{"formula": "thallium scandium bismuth sulfide Tl2Sc2Bi2S", "sg": "I4/mmm", "xc": "r2SCAN", "D(E) averaged from about 0.2 eV below to about 0.2 eV above E_F [states/eV per atom]": 0.184}
{"formula": "calcium gold germanide CaAu5Ge2", "sg": "Immm", "xc": "r2SCAN", "D(E) averaged from about 0.2 eV below to about 0.2 eV above E_F [states/eV per atom]": 0.303}
{"formula": "CuAl3 intermetallic", "sg": "P6_3/mmc", "xc": "r2SCAN", "D(E) averaged from about 0.2 eV below to about 0.2 eV above E_F [states/eV per atom]": 0.387}
{"formula": "Zr4SiN5", "sg": "R-3m", "xc": "LDA", "D(E) averaged from about 0.2 eV below to about 0.2 eV above E_F [states/eV per atom]": 0.349}